Computed values

- wurtzite-structure AlN containing 8.33 at.% zinc and 8.33 at.% zirconium relative to total cations, (0001) thin film under +1% biaxial strain, one quasirandom Al$_{40}$Zn$_{4}$Zr$_{4}$N$_{48}$ supercell: DFT (PBEsol) (remark: the same calculation in r2SCAN+rVV10 missed its lab check) k$_{t}$^2 12.5 %